DFT results

the reaction Al(iPr-amd)I2* → Al(iPr-amd)I* + I* on Al/Co-terminated CoAl(110), iPr-amd: N,N'-diisopropylacetamidinate / harmonic transition-state theory on r2SCAN+rVV10//rev-vdW-DF2 (remark: the same calculation in rev-vdW-DF2 missed its lab check on barriers; a bond is so stretched that an adsorbate may be little more than its pieces; the program warned about an electronic state; the slab's lower magnetic state isn't used) / log₁₀(k_−1/s⁻¹), reverse step, per site with θ = 1 for each reacting adsorbate, T = 300 °C: 6.2
cubic NiSi2 (#225), (110) slab, fluorite, relaxed 1×1 slab, thickness 17.1 Å, interlayer spacing at the cut 1.90 Å, mixed Ni–Si termination on both faces, Ni at a depth of 2.03 Å from the outermost atom / DFT-r2SCAN / out-of-plane displacement Δz from the bulk site (positive outward): -0.11 Å / displacement parallel to the surface from the ideal bulk site: 0.00 Å / q_Bader: -1.08 e / shortest Ni-Si interatomic distance: 2.264 Å